Formula & Space group & Method & V/N [Å³ per atom] \\
\hline
Mg2Cd4SeS4Te & Cm & DFT-PBEsol & 26.1 \\
triclinic Na$_3$Cu$_3$P$_2$Se$_7$S & #1 & DFT-r2SCAN & 23.2 \\